Q: What does DFT (PBE) give for ordered Ba0.5Sr0.5Cd (space group Fm-3m, #225)?
A: The formation energy referenced to the Pm-3m phases of SrCd and BaCd is 4.023 meV atom⁻¹, the isotropic Poisson ratio (VRH) is 0.246, the longitudinal wave speed cL in a polycrystal is 2.784 km s⁻¹, the transverse acoustic velocity vT in polycrystalline form is 1.615 km s⁻¹ and the θD^el is 161.1 K.